Calculated properties

- BaSr₄N₂Te₂ (C2/m, #12): MACE-MPA-0 (machine-learned potential) lowest optical phonon at the zone centre (negative if imaginary) 48.15 cm⁻¹
- NaGeAs (R3m, #160): SevenNet-l3i5+D3(BJ) (machine-learned potential) lowest optical phonon at the zone centre (negative if imaginary) 97.95 cm⁻¹